r2SCAN molecular dynamics run on clean Si(100)-p(2×2) buckled-dimer surface after addition of 5.1 Cl atoms per nm², recoil ejection of Cl from the surface, Cl recoil perpendicular to and away from the surface, outermost site, 1 Cl–Si surface bond, cell area 1.18 nm², 0 K (remark: not checked against measurements) finished: estimated kinetic energy remaining in the outward motion of Cl once free of the surface, given a recoil of 5.105 eV = 0.01 eV, estimated kinetic energy remaining in the outward motion of Cl once free of the surface, given a recoil of 5.997 eV = 1.27 eV
r2SCAN molecular dynamics run on chlorinated monoclinic HfO2(-111), with 2.3 terminal Cl and 6.9 bridging Cl per nm², recoil ejection of Cl from the surface, Cl recoil perpendicular to and away from the surface, outermost site, 1 Cl–Hf surface bond, cell area 1.31 nm², 0 K (remark: not checked against measurements) finished: estimated kinetic energy remaining in the outward motion of Cl once free of the surface, given a recoil of 5.472 eV = 0.26 eV, estimated kinetic energy remaining in the outward motion of Cl once free of the surface, given a recoil of 7.688 eV = 2.38 eV